First-principles data

Calculations on monoclinic Ca1 Cd1 O4 Sn1 Zn1 in Pm, no. 6 with GGA-PBEsol (remark: doubtful: the cell and its end members may not have kept one structure) yield an energy relative to the composition-weighted average of CaSnZn2O4 and CaSnCd2O4 in their Pmm2 forms of -36.83 meV/atom.